Crystal & Space group & System & Method & Remark & Result \\
\hline
amorphous InGaZnO4 with 6.9 OH per nm² & - & reaction O-Zr(C5H5)(NMe2)2* + H2O → O-Zr(C5H5)(NMe2)(OH)* + HNMe2 (co-reactant's ligand exchange; following O-H* + ZrCp(NMe2)3 → O-Zr(C5H5)(NMe2)2* + HNMe2; the grafted Zr is bonded to two O of the surface), 1.16 nm² cell & HSE06-D3(BJ)//r2SCAN+rVV10 & r2SCAN+rVV10 missed its lab check on barriers; a higher saddle may lie on the way; a lower path may exist; one patch of a glass that a learned potential made; the path ends above the lowest product, and the step's own rise may be far lower; the saddle may be that of another motion & overall barrier (largest rise from any state to a later one, desorption included) 1.64 eV \\
C & Fd-3m & S on C's site next to interstitial C, charge +1, spin 1/2, about C1 symmetry, nucleus: C with 4 C at 1.49 to 1.56 Å, 2.22 Å from the atom with the most spin & PBEsol on HSE06 geometries & - & isotropic ¹³C hyperfine coupling a 31.3 MHz; axial ¹³C hyperfine coupling b (A∥ = a + 2b) 3.38 MHz; net spin on the atom (in its Voronoi cell) 0.029 electrons \\
amorphous Ga-Zn oxide (Ga:Zn = 2:1) & - & O atom (bonded to 2 Ga and 1 Zn; 2.80 Å from the defect) at an O vacancy holding two H (charge +2; as one H on metal and a hydroxyl; the missing O was bonded to 2 Ga and 1 Zn; nearest metals Ga at 1.8 Å, Ga at 1.9 Å, Zn at 3.2 Å, Ga at 3.4 Å and Ga at 3.5 Å) & r2SCAN & not checked against measurements; a learned potential made the glass; without the cell's charged background, about 0.2 eV higher per unit of positive charge; with the core hole its sign may differ & initial-state O 1s binding-energy shift (relative to its element's mean in the defect-free film) -0.09 eV; initial-state O 1s binding-energy shift (relative to the same atom without the defect) 0.29 eV \\
AgGaP$_2$Se$_6$ monolayer with the CuInP$_2$S$_6$ prototype structure & - & relaxed from a polar start & HSE06 on r2SCAN+rVV10 geometries & not checked against measurements; it has no polar well & electrostatic potential step (vacuum above minus below) 0.000 V \\
molybdenum (Mo) & Im$\bar{3}$m, No. 229 & Ru_Mo-O_i pair, 108-site supercell & r2SCAN & - & Ru-O distance (in the most stable configuration found) 4.84 Å \\
perovskite (BaTiO$_3$)_8 containing 2 Ba-site Ca and 2 Ti-site Zr & - & one quasi-random cell, stress-free, space group Cm, pseudocubic axes a ≤ b ≤ c & PBEsol & not checked against measurements; its symmetry isn't settled & lattice constant a 3.979 Å; lattice constant b 3.979 Å; lattice constant c 4.123 Å; volume per formula unit 65.29 Å³; mean bond angle at the anions that join octahedra 170.8 degrees; largest deviation of a cell angle from 90° 0.4 degrees \\
α-cristobalite SiO2(101) with 4.9 single silanols per nm² & - & band of the bend of CH bonded to two C and Ir (mixed with the C-C stretch of CH2 bonded to two C; the 5th highest in wavenumber of 8 such; 2 modes per cell) at the reacting site after the step O-H* + Ir(EtCp)(cod) → O-Ir(cod)* + EtCpH (cod = 1,5-cyclooctadiene), 1.6 nm² cell & rev-vdW-DF2 & such values missed their lab check in r2SCAN+rVV10; the product may have lower forms & harmonic wavenumber (intensity-weighted mean) 961 cm-1 \\
fluorinated monoclinic HfO2(-111), with 18.3 F per nm² & - & reaction Hf* + 4 F* + 2 THF(g) → Hf vacancy + HfF4(THF)2(g) at a top Hf atom (originally bonded to 6 F; already out on the surface, 6.3 Å from its lattice site), in a rebuilt form of the surface, 1.31 nm² cell & ωB97M-V//r2SCAN+rVV10 & not checked against measurements; the surface has many rebuilt forms, and lower ones may exist; the surface is metastable, as it has a lower form & overall reaction energy per atom removed 0.51 eV \\
MoOBr* dissociation to MoBr* + O* over Si-precovered, Si-terminated Mo$_3$Si(110) (17.7 adatoms/nm²) & - & 1.35 nm² cell & r2SCAN+rVV10//rev-vdW-DF2 & the same calculation in rev-vdW-DF2 missed its lab check on clean surfaces' barriers; the surface itself rearranges; the saddle has no imaginary mode on a rigid slab; the search may have missed a lower arrangement of the layer & activation barrier from the adsorbed reactant 0.71 eV \\
2H-tungsten(IV) selenide & - & Mo$_\text{W}$-H$_\text{i}$ associate, 2H polytype, at the measured lattice, charge +1, Cs symmetry, local vibrational mode: the 2nd highest of 3 found about its light atoms & r2SCAN & - & share of the mode's kinetic energy (on the defect's H) 1; angle of the motion from the c axis (for the defect's H) 90 degrees \\
amorphous ternary oxide containing indium and gallium in a mole ratio of 1 to 5 & - & O atom (bonded to 3 Ga; 2.58 Å from the defect) at interstitial H (charge -1; as H on metal; nearest metals In at 1.8 Å, Ga at 2.5 Å, Ga at 2.7 Å, Ga at 2.9 Å and Ga at 3.0 Å) & r2SCAN & such values missed their lab check; a learned potential made the glass; usually not the lowest form at this charge & quadrupole coupling C_Q of ¹⁷O 6.39 MHz; field-gradient asymmetry η 0.04 \\
(OH + H)/AlN(10$\bar{1}$0) at full coverage (one OH atop each surface Al, one H atop each surface N) & - & band of the Al-O stretch of OH bonded to Al (2 modes per cell) at the reacting site after the step O-H* + MoO2Cl2 → O-MoO2Cl* + HCl, 0.9 nm² cell & r2SCAN+rVV10 & not checked against measurements; the product may have lower forms & infrared intensity (per cell, field normal to the surface) 63 km/mol \\